When NaCrO2 (sodium chromite) (#194) is calculated with r2SCAN+U, the density is 4.34 g/cm³ and the E_hull (compound itself excluded from the hull) is 15 meV/atom.
We ran r2SCAN on Ga3Fe5Ge2 (#123) and found that its density is 7.83 g/cm³, its E_hull (compound itself excluded from the hull) is 176 meV/atom, its cohesion energy is 3.88 eV/atom and its electronic density of states at the Fermi level N(E_F) is 0.40 per eV per atom.
We ran r2SCAN on Ti2VC3 (P-3m1) and found that its density is 5.22 g/cm³, its E_hull (compound itself excluded from the hull) is 15 meV/atom, its cohesion energy is 6.98 eV/atom and its electronic density of states at the Fermi level N(E_F) is 0.35 per eV per atom.
We ran r2SCAN on Pd9Mn2Sc (#123) and found that its density is 10.16 g/cm³, its E_hull (compound itself excluded from the hull) is 5 meV/atom, its cohesion energy is 4.47 eV/atom and its electronic density of states at the Fermi level N(E_F) is 0.71 per eV per atom.
We ran r2SCAN on antiperovskite SnYb3O and found that its density is 10.08 g/cm³, its E_hull (compound itself excluded from the hull) is -69 meV/atom, its cohesion energy is 4.21 eV/atom and its electronic density of states at the Fermi level N(E_F) is 0.39 per eV per atom.
We ran r2SCAN on GaTb3Te2 (#71) and found that its density is 7.80 g/cm³, its E_hull (compound itself excluded from the hull) is 17 meV/atom and its electronic density of states at the Fermi level N(E_F) is 0.27 per eV per atom.
When SmCsGeSe4 (#19) is calculated with r2SCAN+rVV10, the density is 5.15 g/cm³ and the E_hull (compound itself excluded from the hull) is -31 meV/atom. In experiments on it, the density is 5.134 g/cm³ (orthorhombic, calculated from X-ray cell).
When LaGe (Cmcm) is calculated with r2SCAN, the density is 6.50 g/cm³, the E_hull (compound itself excluded from the hull) is 11 meV/atom, the cohesion energy is 4.84 eV/atom and the electronic density of states at the Fermi level N(E_F) is 0.55 per eV per atom.